Calculated properties

crystal	symmetry	case	functional	remark	result
Zr5Ta3C4	Cm	-	LDA	-	near-Fermi-level density of states (DOS, window half-width ≈ 0.4 eV) 0.579 states/eV per atom
ScInO3	R3	neutral In vacancy defect (VIn) (site 2 of 2), simulation box of 40 atoms	DD-r²SCANH	-	calculated occupied-unoccupied gap 3.386 eV; M_tot per cell 3 μB; highest spin moment of any atom 0.861 μB
BaLaAu4 (11-20) surface	P6/mmm	7.1 Å thick	HISS	doubtful: it includes the strain energy of another functional's geometry	surface energy γ 0.84 J m-2
Sc2Ag3	I4/mmm	-	GGA-PBEsol	-	volume 18.6 Å³/atom
Ga6Al2N5P3	Pm	neutral Ga vacancy defect (VGa) (site 2 of 6), 32-atom cell, chemical potentials of the pure elements	MS1	doubtful: it includes the strain energy of another functional's geometry	E_f 4.76 eV
Fe2Co2Ni (110) surface	I4mm	5.2 Å thick	r²SCAN	-	average nearest-neighbor distance 2.451 angstrom; geometric slab thickness excluding atomic radii 3.577 angstrom; shortest interatomic contact 2.417 angstrom
Ti6C5F	C2/m	-	BEEF-vdW	-	near-Fermi-level density of states (DOS, window half-width ≈ 0.4 eV) 0.331 states/eV per atom
Ta6Mo5Co	Immm	(001) surface, 6.7 Å film	HSE	-	workfunction 4.92 eV
Zr6FeSi2	P31m	Zn at the Si position (ZnSi), 1 out of 6	GGA-PBEsol	-	near-Fermi-level density of states (DOS, window half-width ≈ 0.4 eV) 1.058 states/eV per atom
LuWO4	P2/c	Ta at the W position (TaW), 1 out of 4	GGA-PBEsol	-	near-Fermi-level density of states (DOS, window half-width ≈ 0.4 eV) 0.389 states/eV per atom
ZrAuIn	P6_3/mmc	-	BLYP	doubtful: it includes the strain energy of another functional's geometry	formation energy per atom -0.31 eV per atom
PtRh2S4	I4_1/amd	Bi at the S position (BiS), 1 out of 16	r²SCAN+SOC	-	near-Fermi-level density of states (DOS, window half-width ≈ 0.4 eV) 0.481 states/eV per atom
Zr10Ga6N (10-11) surface	P-31m	8.7 Å thick	r²SCAN	-	surface energy γ 1.86 J m-2
CoCu4Al2	R-3m	-	PBEsol+DMFT	-	maximum dynamically screened moment of a d shell in the paramagnetic state 0.305 μB; largest unscreened (instantaneous) d-shell local moment 1.389 μB
FeCoPt2	Cm	(010) surface, 8.0 Å film	GGA-PBEsol	-	workfunction 4.79 eV
L21 NbCo2Al	-	Ir at the Co position (IrCo), 1 out of 16	optB88-vdW	doubtful: it includes the strain energy of another functional's geometry	ΔE_sub -0.31 eV